Calculated properties

One H2O molecule in amorphous CaMgSi2O6 (at one cell's lowest site, centred 2.38 Å from the nearest atom of the undisturbed glass, closest contact H to O 1.68 Å, at rest) was studied in r2SCAN+rVV10 (remark: a learned potential made the glass; bonds of the glass change; for the intact gas, which may also react with the glass), where its net charge of the molecule from Bader analysis equals -0.04 e, its length of the molecule's longest bond equals 0.998 angstrom, its largest atomic displacement u_max (glass atoms only) equals 0.50 angstrom and its glass strain energy equals 0.22 eV.

An O atom (bonded to 4 In; 3.35 Å from the defect) at interstitial H (charge -1; as H on metal; nearest metals In at 1.8 Å, In at 1.9 Å, In at 3.0 Å, In at 3.5 Å and Zn at 3.6 Å) in amorphous InZnO_x (In/Zn = 5/1) was studied in LAK on r2SCAN geometries (remark: such values missed their lab check; a learned potential made the glass; usually not the lowest form at this charge), where its ¹⁷O QCC (C_Q) equals 1.08 MHz.

Within r2SCAN+rVV10, the band of the O-H stretch of weakly hydrogen-bonded OH bonded to Si (the lower in wavenumber of 2 such; 3 modes per cell) at the reacting site before the step O-SiMe3* + AlCl3 → O-AlCl2* + SiMe3Cl (earlier: SiMe3(NMe2) binds at O-H and loses NMe2 as HNMe2) on hydroxylated α-cristobalite SiO2(101) (single silanols, 4.9 OH/nm²) (cell area 1.6 nm²) (remark: such values missed their lab check in r2SCAN+rVV10) is found to have a harmonic wave number of the lowest-energy mode in the band of 3689 cm-1 and a ν̃_harm of the band's highest-wavenumber component of 3697 cm-1.

An In atom (bonded to 5 O; 3.99 Å from the defect) at interstitial H (charge -1; as a hydroxyl; nearest metals Ga at 2.4 Å, Ga at 2.5 Å, Ga at 2.5 Å, In at 2.9 Å and Ga at 3.2 Å) in amorphous InGaO_x (In/Ga = 1/2) was studied in LAK on r2SCAN geometries (remark: such values missed their lab check, which had only other elements; a learned potential made the glass; metals trap two of the electrons, and in HSE06 such forms are almost never as stable as charge +1), where its ¹¹⁵In nuclear quadrupole coupling constant (C_Q) equals -323 MHz.

Within RPBE on r2SCAN+rVV10 geometries, Nb adatom on freestanding 1H-MoS2 (monolayer) with a triple S-column vacancy around one ring (remark: the same calculation in r2SCAN+rVV10 missed its lab check) is found to have an Eb at the lowest-energy site, relative to the free atom (positive = bound) of 6.53 eV, an energy of the transition state for crossing the sheet, with the free atom as zero of -4.01 eV, a most favorable site energy, adatom on the perfect sheet as reference of -4.38 eV and an energy at the top of the pass-through path measured from the adatom state on the pristine monolayer of -1.85 eV.

Mg on Hf's site next to W on Hf's site in HfZrO4 in Pc (polar orthorhombic phase, Hf and Zr in alternate (001) planes, charge -1, spin 1/2, about C1 symmetry, nucleus: Hf with 7 O at 2.03 to 2.26 Å, 3.81 Å from the atom with the most spin) was studied in DD-PBE0 on HSE06 geometries, where its spin-up minus spin-down electron count in the atom's Voronoi cell equals 0.003 electrons.

A Zn atom (bonded to 3 O and 1 H; to 3 O without the defect; 1.64 Å from the defect) at interstitial H (charge -1; as H on metal; nearest metals Zn at 1.6 Å, Zn at 1.6 Å, Zn at 2.6 Å, Zn at 2.7 Å and Zn at 2.9 Å) in amorphous In-Zn oxide (In:Zn = 1:5) was studied in HSE06 on r2SCAN geometries (remark: such values missed their lab check; a learned potential made the glass; the structure isn't a minimum in HSE06; usually not the lowest form at this charge; includes a lasting rearrangement of the glass; the sign means little, as η is near 1), where its ⁶⁷Zn C_Q equals -12.0 MHz.

the reaction PH2* → PH* + H* on Si-terminated Mo5Si3(110) was studied in optB88-vdW//rev-vdW-DF2 (remark: not checked against measurements), where its energy change of the surface reaction, each species adsorbed on its own equals 0.12 eV.

a Si dangling bond (backed by two Si and one O) with added SH near the interface of HfO2/SiO2 on Si(001) (0.5 Å into the Si from interface 4, the lower (001) face of Si against SiO2) was studied in HSE06 hybrid DFT (remark: one site in one model; the site was built around H, so may be tight; a lower structure may be missing; its depth differs with its charge; not checked against measurements), where its SH binding energy (positive = bound) vs. the free radical, charge state 0 before and after equals 3.43 eV, its SH dissociation energy to the free SH radical, Fermi level at the valence-band edge of silicon equals 3.19 eV, its passivation energy relative to a free SH radical (positive for binding), mid-gap Fermi level in Si equals 3.43 eV and its SH-radical binding energy, positive if bound, Fermi level at the conduction-band bottom of Si equals 3.40 eV.

The recoil ejection of SO from the surface of 2D MoS2 (one layer) with added O at 8.6 nm⁻² (SO launched as a whole along the outward normal, its S having 2 bonds to surface O and lying 3.25 Å below the outermost atom, 1.40 nm² surface cell, T = 0 K) was studied in RPBE on r2SCAN geometries (remark: not checked against measurements), where its energy to remove a neutral SO fragment to infinity without any relaxation equals 3.36 eV.

The Ca_Al-F_O associate in alpha-Al2O3 (charge -1, spin 1/2, about C1 symmetry, nucleus: F with 1 Al at 1.72 Å and 1 Ca at 2.09 Å, part of the defect, 2.66 Å from the atom with the most spin) was studied in PBEsol on HSE06 geometries (remark: this charge is never the stable one), where its spin-up minus spin-down electron count in the atom's Voronoi cell equals 0.125 electrons.

Within r2SCAN meta-GGA, a Ge dangling bond (backed by three Ge) near the interface of GeO2 on Ge(111) (1.0 Å into the Ge from interface 1, total charge 0, reaction: Ge• + H2 → Ge-H + H) (remark: one path at one site in one model; the released atom ends up bonded, not free; may include a change elsewhere in the stack; the reactants have a lower arrangement; only H's modes are counted; not checked against measurements) is found to have a ZPE correction to the forward barrier (H) of -0.106 eV, a ZPE(TS) − ZPE(initial state), D isotope of -0.075 eV, a ΔZPE of the reverse barrier with hydrogen of -0.110 eV, a ΔE_ZPE,rev (D) of -0.078 eV, a ZPE correction to the reaction energy (H) of 0.004 eV and a zero-point energy correction to the reaction energy, with deuterium of 0.003 eV.

Within HSE06 hybrid DFT, Al on Si's site next to N on O's site in ZrSiO4 in I41/amd (charge +3, spin 1/2, about C1 symmetry, nucleus: Zr with 8 O at 2.08 to 2.65 Å, 3.44 Å from the atom with the most spin) (remark: the isotropic part is numerically unsure by about 3 MHz; the isotropic part lacks core polarization) is found to have a zirconium-91 principal hyperfine coupling (smallest in magnitude) of -2.06 MHz, an intermediate-magnitude principal value of the ⁹¹Zr hyperfine tensor of -2.35 MHz and a ⁹¹Zr principal hyperfine coupling constant of largest magnitude of -7.17 MHz.

Within LAK on r2SCAN geometries, a Ga atom (bonded to 4 O at 1.83 to 1.85 Å) in amorphous In-Ga-Zn oxide (In:Ga:Zn = 1:2:1) (defect-free, quenched sample 5) (remark: such values missed their lab check; a learned potential made the glass; the sign means little, as η is near 1) is found to have a ⁷¹Ga quadrupolar coupling constant C_Q of 11.8 MHz.

the reaction Hf(MeCp)2* → Hf(cyclo[C(CH2)CHCHCHCH])(MeCp)* + H* on Hf/N-terminated HfN(100) was studied in optB88-vdW//rev-vdW-DF2 (remark: the same calculation in rev-vdW-DF2 missed its lab check; the barrier may be too low, as DFT didn't follow the whole path), where its forward barrier Ea,fwd, referenced to the adsorbed reactant equals 0.55 eV.

A kink in a ledge lying along [1-11] on the (110) surface plane of Ta in #229 (Ta atom with coordination number 13 (cutoff 3.41 Å) on the unreconstructed (13 11 -4) vicinal surface, kink spacing 9.5 Å, terrace width 9.6 Å) was studied in GGA-PBEsol, where its outward displacement from the bulk position normal to the vicinal surface equals 0.15 angstrom, its mean signed deviation of bond lengths from their bulk values equals 0.0 % and its centre of the occupied d band (εd − EF) equals -1.76 eV.

A surface Zn atom (bonded to 4 O; 1.3 Å below the adsorbate-free surface's top heavy atom; Zn-O 1.96 to 2.02 Å; one of 2 alike) beside the adsorbed product of the step O-H* + O-GaMe2* → (O)2GaMe* + CH4 (earlier: GaMe3 binds at O-H and loses Me as CH4) on hydroxylated wurtzite ZnO(0001) with a bridging OH density of 5.6 × 10¹⁴ cm⁻² (surface coverage 0.92 nm⁻²) was studied in PBEsol ΔSCF on r2SCAN+rVV10 geometries (remark: its lab check passed, but had no case like this; the slab has an unscreened polarization field; the slab's own field lowers the top's lines by roughly 0.2 eV against the substrate's; the product may have lower forms), where its Zn 2p3/2 chemical shift referenced to the substrate's own Zn 2p3/2 line equals -0.16 eV.

Within binary-encounter-Bethe (BEB) theory on G0W0 levels//ωB97X-D3(BJ), gaseous La(OH)3 (name: trihydroxolanthanum) (remark: not checked against measurements) is found to have a total electron-impact ionization cross section at 12 eV of 0.707 Å², a total electron-impact ionization cross section at 15 eV of 2.22 Å², a total electron-impact ionization cross section at 20 eV of 4.73 Å², a total electron-impact ionization cross section at 30 eV of 8.06 Å², a total electron-impact ionization cross section at 50 eV of 11.4 Å² and a total electron-impact ionization cross section at 70 eV of 12.3 Å².

O2 adsorbed on bare W-terminated WC(0001) (coverage 1.14 per nm², reacted: split into 2 × O (on W), 1 O-O bond opened) was studied in RPBE (remark: the same calculation in r2SCAN+rVV10 missed its lab check; other products may be lower), where its E_ads for reactive adsorption from the gas phase (negative if exothermic) equals -8.49 eV.

Within PBEsol on HSE06 geometries, Na_Al in wurtzite AlN (charge 0, spin 1, about Cs symmetry, nucleus: Al with 4 N at 1.87 to 1.88 Å, 1.88 Å from the atom with the most spin, mean of 2 alike) is found to have an aluminum-27 nuclear quadrupole coupling eQV_zz/h of 2.99 MHz and a spin-up minus spin-down electron count in the atom's Voronoi cell of 0.000 electrons.

Within r2SCAN+rVV10 on r2SCAN geometries, brittle cleavage along a (111) sheet of Sn solutes occupying Cu lattice sites in Cu in #225 (Γ_Sn = 2.01 nm⁻² (1 per 9 primitive 2D cells), cell charge q = 0, cleaved between atomic planes spaced by 2.06 Å) (remark: not checked against measurements) is found to have a change in rigid work of separation per Sn atom relative to the pure crystal of -1.13 eV, a rigid-block cohesive strength estimated at the separation of maximum traction in r2SCAN of 21.8 GPa and a relative shift of the maximum traction from the pure-crystal value, estimated at the opening of maximum traction in r2SCAN of -9.4 %.

Within r2SCAN-D4//ωB97X-D3(BJ), the product complex for the gas-phase ligand-exchange reaction AlH(CH3)2 + BBr3 → AlH(CH3)Br + BBr2CH3 (spin singlet) (remark: not checked against measurements) is found to have an enthalpy relative to the separated reactants at 298 K of -238.1 kJ/mol.

Within ωB97M-V//ωB97X-D3(BJ), the gas-phase silylation MoH2Cp2 + SiHCl3 → MoH(SiCl3)Cp2 + H2 is found to have a κ_Eckart (highest TS, 100 °C) of 1.1, a κ_Eckart (highest TS, 200 °C) of 1.1, a κ_Eckart (highest TS, 300 °C) of 1.1 and a κ_Eckart (highest TS, 400 °C) of 1.

An In atom (bonded to 5 O at 2.00 to 2.18 Å) in a-In2O3 (defect-free, melt-quenched sample 7) was studied in r2SCAN with semicore states (remark: such values missed their lab check, which had only other elements; a learned potential made the glass), where its ¹¹⁵In nuclear quadrupole coupling constant (C_Q) equals 359 MHz.

Within r2SCAN on HSE06 geometries, the Au_Si-Bi_Si associate in diamond cubic Si (q = +1, S = 3/2, approximately C_3v symmetry) (remark: the ground state is unsure) is found to have a net spin magnetization summed over all Au sites of 0.42 electrons, a net spin magnetization summed over all Bi sites of 0.19 electrons and a net spin magnetization summed over all Si sites of 2.38 electrons.

Within LAK on r2SCAN geometries, an In atom (with a share of the trapped electrons; neighbours O at 2.15, 2.17 and 2.26 Å; nearest metal Zn at 2.52 Å; 2.68 Å from the defect) at interstitial H (charge -1; as a hydroxyl; nearest metals In at 2.4 Å, In at 2.7 Å, In at 2.7 Å, In at 3.0 Å and Ga at 3.2 Å) in non-crystalline In–Ga–Zn oxide with [In]:[Ga]:[Zn] = 3:1:1 (remark: such values missed their lab check, which had only other elements; a learned potential made the glass; the structure isn't a minimum in HSE06; it may ionize in a larger cell; metals trap two of the electrons, and in HSE06 such forms are almost never as stable as charge +1) is found to have a ¹¹⁵In nuclear quadrupole coupling constant (C_Q) of -311 MHz and a quadrupolar asymmetry of 0.81.

the oxygen vacancy complexed with nitrogen in the vicinity of the interface of amorphous Al2O3 with bixbyite-type In2O3(001) (depth into In2O3 (bixbyite) from interface 1: 7.3 Å) was studied in HISS (remark: one site in one model; the defect moves or rebonds away from this site; an unsure charge correction; not checked against measurements), where its ΔE_rxn of passivation at EF = (Ec + Ev)/2 of bixbyite In2O3 (reference: N2 molecules, negative = exothermic) equals 2.83 eV.

Cl on O's site next to a vacancy of O in monoclinic ZrO2 in P21/c (charge +2, spin 1/2, on the O site with 3 Zr at a mean 2.09 Å and the O site with 3 Zr at a mean 2.09 Å, about C1 symmetry, nucleus: Zr with 5 O at 2.02 to 2.14 Å and 1 Cl at 2.43 Å, 3.61 Å from the atom with the most spin) was studied in r2SCAN on HSE06 geometries (remark: hardly checked against measurements for such a metal; much of the isotropic part may be the PAW potential's error; the isotropic part is numerically unsure by about 3 MHz; the orbital term is left out, and may be large; the isotropic part lacks core polarization; in a test radical the isotropic part was over 25% off the all-electron value), where its isotropic component of the ⁹¹Zr hyperfine tensor equals -5.35 MHz.

Within HSE06 hybrid DFT, Ge_Cd in zinc-blende CdTe in #216 (total magnetic moment 0 μB for q = +2 and 1 μB for q = +1) (remark: such barriers missed their lab check, and real ones can be far lower) is found to have a Marcus activation energy for electron capture by the defect in charge state +2 of 0.24 eV, an Eb,p (classical, CC diagram, q = +1 before capture) of 0.02 eV and a Marcus hole-capture barrier, q = +1 of 0.01 eV.

an interfacial In dangling bond backed by two P and one O, with F added, in HfO2 on In-terminated InP(001) (depth 1.0 Å in InP from interface 2, between its lower cation-terminated (001) face and HfO2) was studied in r2SCAN meta-GGA (remark: one site in one model; the carrier is trapped on other atoms nearby; the site was built around H, so may be tight; a lower structure may be missing; not checked against measurements), where its Eb(F) at constant q = 0 (vs. free F atom, Eb > 0 means bound) equals 5.21 eV.

Within r2SCAN meta-GGA, a Ga atom (bonded to 4 O; 2.81 Å from the defect) at an O vacancy with one H 2.8 Å away (charge -1; as H on metal; the missing O was bonded to 3 Ga; the metals nearest to the vacant site are Ga at 1.5 Å, Ga at 1.6 Å, Ga at 2.3 Å, Ga at 2.9 Å and Ga at 3.1 Å) in amorphous GaZnO_x (Ga/Zn = 5/1) (remark: such values missed their lab check; a learned potential made the glass; metals trap two of the electrons) is found to have a ⁷¹Ga quadrupolar coupling constant C_Q of -19.4 MHz and a quadrupolar asymmetry of 0.68.

Within LAK on r2SCAN geometries, heavily Bi-doped Si3Ge (P-4m2) with 1.56% substitution on the Ge sublattice (1.9×10²⁰ cm⁻³) (ordered alloy phase, periodic dopants in the neutral charge state, undoped r2SCAN lattice vectors, spin-orbit effects omitted) (remark: not checked against measurements; the sampled k-points may miss some valleys) is found to have a Fermi level position above the CBM (pristine host, same electron density, compensating jellium) of 0.200 eV.